Calculations on a (10-10) film of CoPt intermetallic (~9 Å thick, outermost Pt replaced by Ni) with HSE06 yield a density of states within about 0.2 eV of the Fermi energy of 0.292 states/eV per atom, a spin polarization P close to the Fermi level of -15.76 % and a largest atomic spin magnetic moment of 2.281 μB.

Calculations on a (11-20) slab of rhombohedral MgRh4Zn3 intermetallic (R-3m, No. 166) (10.6 Å thick film) with r²SCAN yield a density of states within about 0.2 eV of the Fermi energy of 0.751 states/eV per atom.

With HSE06, we obtain for a (101) slab of tetragonal BaMgAu intermetallic (P4/nmm, No. 129) (11.9 Å thick film) a density of states within about 0.2 eV of the Fermi energy of 0.683 states/eV per atom.

Calculations on rhombohedral Hf2AsP(11-20) (R3m, No. 160) (10.9 Å thick film) with r²SCAN yield a density of states within about 0.2 eV of the Fermi energy of 0.459 states/eV per atom.

Calculations on Sc2Zr3Ni2 (C2/m) with PBEsol yield a density of states within about 0.2 eV of the Fermi energy of 1.053 states/eV per atom.

With optB88-vdW, we obtain for a (110) slab of orthorhombic Fe3Al2B2 (iron aluminum boride) (Cmmm, No. 65) (11.4 Å thick film) a density of states within about 0.2 eV of the Fermi energy of 0.679 states/eV per atom, a spin polarization P close to the Fermi level of -3.15 % and a largest atomic spin magnetic moment of 1.488 μB.

Calculations on the (010) surface of MgTi4N5 (Immm) (8.4 Å film) with r²SCAN+rVV10 yield a density of states within about 0.2 eV of the Fermi energy of 0.300 states/eV per atom.

Calculations on a (110) slab of cubic AmP (americium phosphide) (Fm-3m, No. 225) (11.9 Å thick film) with r²SCAN yield a density of states within about 0.2 eV of the Fermi energy of 1.359 states/eV per atom, a spin polarization P close to the Fermi level of 98.94 % and a largest atomic spin magnetic moment of 6.439 μB.

With HSE06, we obtain for a (101) slab of tetragonal WSi (tungsten silicide) (P4/nmm, No. 129) (11.0 Å thick film) a density of states within about 0.2 eV of the Fermi energy of 0.214 states/eV per atom.

With HSE06, we obtain for a (110) film of Ta5W4Ru intermetallic (≈9-Å-thick layer) a density of states within about 0.2 eV of the Fermi energy of 0.619 states/eV per atom.

With TM, we obtain for a (110) slab of tetragonal V2In intermetallic (I4/mmm, No. 139) (4.5 Å thick film) a density of states within about 0.2 eV of the Fermi energy of 1.260 states/eV per atom.

Calculations on cubic Mo(001) (Pm-3n, No. 223) (5.6 Å thick film) with r²SCAN yield a density of states within about 0.2 eV of the Fermi energy of 1.336 states/eV per atom.

With r²SCAN, we obtain for a (10-10) slab of hexagonal Sc2PdGa3 intermetallic (P6_3/mmc, No. 194) (13.7 Å thick film) a density of states within about 0.2 eV of the Fermi energy of 0.741 states/eV per atom.

With r²SCAN+SOC, we obtain for monoclinic ScZr2Au6 intermetallic (C2/m, No. 12) a density of states within about 0.2 eV of the Fermi energy of 0.373 states/eV per atom.

With WC, we obtain for monoclinic InGeTe3(010) (P2_1/m, No. 11) (8.5 Å thick film) a density of states within about 0.2 eV of the Fermi energy of 0.464 states/eV per atom.

With PBEsol, we obtain for monoclinic Rh2CoSe6 (rhodium cobalt selenide) (C2/m, No. 12) a density of states within about 0.2 eV of the Fermi energy of 0.292 states/eV per atom.

Calculations on tetragonal Nb2Se (niobium selenide) (P4/nmm, No. 129) with LDA yield a density of states within about 0.2 eV of the Fermi energy of 0.649 states/eV per atom.

With r²SCAN, we obtain for hexagonal MnIr3 intermetallic (P-6m2, No. 187) a density of states within about 0.2 eV of the Fermi energy of 0.835 states/eV per atom and a mean Fermi velocity ⟨v_F⟩ of 4.971 10⁵ m/s.

Calculations on a (100) slab of orthorhombic Ti2C (titanium carbide) (Pnma, No. 62) (14.9 Å thick film) with r²SCAN yield a density of states within about 0.2 eV of the Fermi energy of 0.748 states/eV per atom.

Calculations on a (001) slab of orthorhombic TaRhP (tantalum rhodium phosphide) (Pnma, No. 62) (3.6 Å thick film) with r²SCAN yield a density of states within about 0.2 eV of the Fermi energy of 0.745 states/eV per atom.

With GAM, we obtain for a sheet of monoclinic NiPSe3 (C2/m, No. 12) (1-layer) (remark: not the ground state) a density of states within about 0.2 eV of the Fermi energy of 0.455 states/eV per atom, a spin polarization P close to the Fermi level of -2.43 % and a largest atomic spin magnetic moment of 1.060 μB.

With r²SCAN, we obtain for a (001) film of AgNiO2 (silver nickel oxide) (ca. 7 Å thick, in the ordered crystal's own setting, outermost Ag sites occupied by Cu) a density of states within about 0.2 eV of the Fermi energy of 0.341 states/eV per atom, a spin polarization P close to the Fermi level of 68.72 % and a largest atomic spin magnetic moment of 1.101 μB.

With HSE06, we obtain for a (110) slab of tetragonal Hf5Pd3 intermetallic (P4/mmm, No. 123) (6.9 Å thick film) a density of states within about 0.2 eV of the Fermi energy of 0.817 states/eV per atom.

With PBEsol, we obtain for a (11-20) slab of trigonal YScSe2 (yttrium scandium selenide) (P-3m1, No. 164) (9.5 Å thick film) a density of states within about 0.2 eV of the Fermi energy of 0.775 states/eV per atom.